1. InGa<sub>2</sub>N<sub>2</sub>As (Cm, No. 8): PET-MAD-S 1.6 (machine-learned potential) heat of formation -0.26 eV per atom
2. ZnGeCS (Pmm2, No. 25): DFT-PBE heat of formation 0.13 eV per atom
3. ordered Ta<sub>0.2</sub>Nb<sub>0.8</sub>N (R-3m, No. 166): DFT-PBE heat of formation -0.97 eV per atom
4. ordered Cd<sub>0.2</sub>Hg<sub>0.8</sub>Se (I-4m2, No. 119): PBE+D3(BJ) (remark: doubtful: it includes the strain energy of another functional's geometry) heat of formation -0.23 eV per atom